DFT results

Calculations on Hf2TaAl (space group P4/mmm) with r²SCAN yield a nearest neighbours (Hf–Al) of 2.98 Å and a nearest neighbours (Hf–Ta) of 2.98 Å.
With r²SCAN, we obtain for HfTa5B4 (space group P4/m, tetragonal) a nearest neighbours (B–B) of 1.88 Å, a nearest neighbours (Ta–B) of 2.44 Å and a nearest neighbours (Hf–B) of 2.55 Å.
Calculations on AcMg2Ag (space group Cmcm, orthorhombic) with r²SCAN yield a nearest neighbours (Mg–Ag) of 2.86 Å and a nearest neighbours (Ac–Ag) of 3.16 Å.
Calculations on La10Sb3Te3 (space group P-62m, hexagonal) with r2SCAN+rVV10 yield a nearest neighbours (La–Te) of 3.22 Å, a nearest neighbours (La–Sb) of 3.23 Å and a nearest neighbours (La–La) of 3.25 Å.
With r2SCAN+U, we obtain for LiBaCeCl6 (space group P-31c) a nearest neighbours (Li–Cl) of 2.61 Å, a nearest neighbours (Ce–Cl) of 2.77 Å and a nearest neighbours (Ba–Cl) of 3.09 Å.
Calculations on Ag5Zn4Al (space group P4/mmm, tetragonal) with r²SCAN yield a nearest neighbours (Ag–Zn) of 2.71 Å and a nearest neighbours (Ag–Al) of 2.74 Å.
With r²SCAN, we obtain for TiOF2 (titanium oxydifluoride) (space group P4/mmm, tetragonal) a nearest neighbours (Ti–O) of 1.83 Å and a nearest neighbours (Ti–F) of 1.95 Å.
With r²SCAN, we obtain for Sc4HfAg (space group P4/mmm) a nearest neighbours (Sc–Ag) of 2.97 Å and a nearest neighbours (Sc–Hf) of 3.18 Å.
With r2SCAN+rVV10, we obtain for C9H3F5O2 (space group P-1, triclinic) a nearest neighbours (H–O) of 1.01 Å, a nearest neighbours (C–H) of 1.08 Å, a nearest neighbours (C–O) of 1.23 Å, a nearest neighbours (C–F) of 1.32 Å and a nearest neighbours (C–C) of 1.35 Å.
With r²SCAN, we obtain for Li7N2H (space group R-3m, rhombohedral) a nearest neighbours (Li–N) of 1.89 Å and a nearest neighbours (Li–H) of 2.31 Å.
With r²SCAN, we obtain for CaYAgAu (space group F-43m, cubic) a nearest neighbours (Ca–Ag) of 3.12 Å, a nearest neighbours (Y–Ag) of 3.12 Å and a nearest neighbours (Y–Au) of 3.12 Å.
With r²SCAN, we obtain for SrPd2Ga3 (space group P6/mmm, hexagonal) a nearest neighbours (Pd–Ga) of 2.65 Å and a nearest neighbours (Sr–Pd) of 3.19 Å.
With r2SCAN+rVV10, we obtain for ordered Rb2Se0.5S0.5 (space group R-3m, rhombohedral) a nearest neighbours (Rb–S) of 3.33 Å and a nearest neighbours (Rb–Se) of 3.42 Å.
With r²SCAN, we obtain for Zr6RuIr (space group I4/mmm, tetragonal) a nearest neighbours (Zr–Ir) of 2.84 Å, a nearest neighbours (Zr–Ru) of 2.84 Å and a nearest neighbours (Zr–Zr) of 3.13 Å.
With r²SCAN, we obtain for ScHfGe (space group P4/nmm, tetragonal) a nearest neighbours (Sc–Ge) of 2.83 Å and a nearest neighbours (Hf–Hf) of 2.87 Å.
With r²SCAN, we obtain for Cu3CrO6 (space group R-3, rhombohedral) a nearest neighbours (Cr–O) of 1.88 Å and a nearest neighbours (Cu–O) of 1.88 Å.
With r²SCAN, we obtain for Co2ZnIn5 (space group P42/m) a nearest neighbours (Co–Zn) of 2.54 Å and a nearest neighbours (Co–In) of 2.55 Å.
Calculations on Sc6Co2In (space group Immm) with r²SCAN yield a nearest neighbours (Co–Co) of 2.16 Å, a nearest neighbours (Sc–Co) of 2.56 Å and a nearest neighbours (Sc–In) of 2.91 Å.
Calculations on TmCu4Al8 (space group I4/mmm, tetragonal) with r²SCAN yield a nearest neighbours (Cu–Al) of 2.54 Å, a nearest neighbours (Cu–Cu) of 2.54 Å, a nearest neighbours (Al–Al) of 2.65 Å and a nearest neighbours (Tm–Al) of 3.03 Å.
With r²SCAN, we obtain for Ni3Al2 (space group P63/mmc) a nearest neighbours (Ni–Al) of 2.42 Å.
With r²SCAN, we obtain for CaPd2Zn9 (space group I4_1/amd, tetragonal) a nearest neighbours (Zn–Zn) of 2.55 Å, a nearest neighbours (Pd–Zn) of 2.59 Å and a nearest neighbours (Ca–Zn) of 3.29 Å.
With r²SCAN, we obtain for Sc4AlC2Bi (space group P-6m2) a nearest neighbours (Sc–C) of 2.26 Å, a nearest neighbours (Sc–Al) of 3.11 Å and a nearest neighbours (Sc–Bi) of 3.20 Å.
With r²SCAN, we obtain for DyPdTl (space group P-62m, hexagonal) a nearest neighbours (Pd–Tl) of 2.81 Å and a nearest neighbours (Dy–Pd) of 3.03 Å.
Calculations on Li2Tl2PaSe4 (space group C2/m) with r2SCAN+rVV10 yield a nearest neighbours (Li–Se) of 2.54 Å, a nearest neighbours (Pa–Se) of 2.87 Å and a nearest neighbours (Tl–Se) of 3.33 Å.
With r²SCAN, we obtain for Cs2SO3 (space group P-3m1, trigonal) a nearest neighbours (S–O) of 1.53 Å and a nearest neighbours (Cs–O) of 2.94 Å.
Calculations on BaMg5In7 (space group Imm2, orthorhombic) with r²SCAN yield a nearest neighbours (Mg–In) of 2.98 Å, a nearest neighbours (In–In) of 3.03 Å, a nearest neighbours (Mg–Mg) of 3.06 Å and a nearest neighbours (Ba–In) of 3.53 Å.
Calculations on LuOCl (lutetium oxychloride) (space group R-3m, rhombohedral) with r2SCAN+rVV10 yield a nearest neighbours (Lu–O) of 2.20 Å and a nearest neighbours (Lu–Cl) of 2.73 Å.
With r2SCAN+U+rVV10, we obtain for WHBr6 (space group P-1, triclinic) a nearest neighbours (H–Br) of 1.71 Å and a nearest neighbours (W–Br) of 2.46 Å.
With r2SCAN+U, we obtain for Na2Ni2FeO6 (space group C2/m, monoclinic) a nearest neighbours (Fe–O) of 1.86 Å, a nearest neighbours (Ni–O) of 1.88 Å and a nearest neighbours (Na–O) of 2.32 Å.
Calculations on SnV3Cl8 (space group R-3m) with r2SCAN+U+rVV10 yield a nearest neighbours (V–Cl) of 2.51 Å and a nearest neighbours (Sn–Cl) of 2.78 Å.
Calculations on Zr2Ag3 (space group P4/nmm, tetragonal) with r²SCAN yield a nearest neighbours (Ag–Ag) of 2.86 Å and a nearest neighbours (Zr–Ag) of 2.93 Å.
Calculations on Zr3NiAu2Al3 (space group P-62m, hexagonal) with r²SCAN yield a nearest neighbours (Ni–Al) of 2.57 Å, a nearest neighbours (Au–Al) of 2.63 Å and a nearest neighbours (Zr–Ni) of 2.68 Å.